crystal	symmetry	system	functional	computed widest gap near the Fermi level [eV]	computed gap between filled and empty levels [eV]
cubic Mg4SnPbO8	F-43m, no. 216	neutral O vacancy (next to 3 Mg and 1 Pb), 28-site supercell	DFT-PBE	0.902	0.902